First-principles data

With HSE06, we obtain for MgZr2Rh [P4mm] (+0.5% uniaxial strain along [110]) a DOS within ~0.2 eV of EF of 0.378 states/eV per atom, a ⟨vF⟩ of 4.918 10⁵ m/s, an energy relative to the unstrained structure of 0.242 meV per atom and a tension-positive uniaxial stress of 0.675 GPa.
With r²SCAN, we obtain for tetragonal MoZrCrRu [P4mm, tetragonal] a DOS within ~0.2 eV of EF of 0.456 states/eV per atom and a ⟨vF⟩ of 3.511 10⁵ m/s.
Calculations on tetragonal CaAg2Ge2 [I4/mmm, tetragonal] with OFR2 yield a DOS within ~0.2 eV of EF of 0.291 states/eV per atom.
With r2SCAN+SOC, we obtain for cubic TiCu2Ga [F-43m, cubic] a DOS within ~0.2 eV of EF of 0.486 states/eV per atom, a ⟨vF⟩ of 4.012 10⁵ m/s and an energy difference ΔE with respect to the Fm-3m phase of 62.60 meV per atom.
With GGA-PBEsol, we obtain for NbIrTiAl [F-43m] (on the lattice of NbIrCuAl) a DOS within ~0.2 eV of EF of 1.079 states/eV per atom, a ⟨vF⟩ of 2.530 10⁵ m/s, an electron spin polarization in an energy window around EF of 3.97 % and a maximum spin magnetic moment on a single atom of 1.062 μB.
With r2SCAN+SOC, we obtain for Ca2AuAg [Fm-3m] a DOS within ~0.2 eV of EF of 0.643 states/eV per atom and a ⟨vF⟩ of 5.940 10⁵ m/s.
Calculations on CrFeIr2 [I-4m2] with GGA-PBEsol (remark: doubtful) yield a DOS within ~0.2 eV of EF of 1.070 states/eV per atom, a ⟨vF⟩ of 3.449 10⁵ m/s and a maximum spin magnetic moment on a single atom of 1.333 μB.
Calculations on CdO [Fm-3m] with LDA yield a DOS within ~0.2 eV of EF of 0.253 states/eV per atom and a ⟨vF⟩ of 2.312 10⁵ m/s.
With LDA, we obtain for SrPdCuGe2 [I-4m2] (at 16 GPa) a DOS within ~0.2 eV of EF of 0.443 states/eV per atom.
Calculations on Nb2Ni [I4/mcm] (+1.6% biaxial strain in the (100) plane) with vdW-DF3-opt2 yield a DOS within ~0.2 eV of EF of 1.226 states/eV per atom.
With LDA, we obtain for MoZrTa2Si2 [Fmm2] a DOS within ~0.2 eV of EF of 0.628 states/eV per atom.
Calculations on trigonal Au2Ga2Sn [P-3m1, trigonal] with HSE06 yield a DOS within ~0.2 eV of EF of 0.277 states/eV per atom.
With GGA-PBEsol, we obtain for rhombohedral Mo2Ru4AgAl [R-3m, rhombohedral] (uniaxial [0001] strain of -3.6%) a DOS within ~0.2 eV of EF of 0.341 states/eV per atom, an energy relative to the unstrained structure of 19.40 meV per atom and a tension-positive uniaxial stress of -12.61 GPa.
Calculations on CdCu2Zn2Se5 [R3m] with r2SCAN+SOC yield a DOS within ~0.2 eV of EF of 0.478 states/eV per atom.
Calculations on tetragonal Mg3Hf2Ru [P4/mmm, tetragonal] with LDA yield a DOS within ~0.2 eV of EF of 0.853 states/eV per atom.
With GGA-PBEsol, we obtain for La2PtCuP2 [P-6m2] a DOS within ~0.2 eV of EF of 0.828 states/eV per atom, a shear modulus (VRH average) of 49.87 GPa, a Hill-averaged Young's modulus of 130.5 GPa, a stiffness matrix element C11 of 199.1 GPa, a stiffness matrix element C12 of 99.95 GPa and a stiffness matrix element C13 of 74.77 GPa.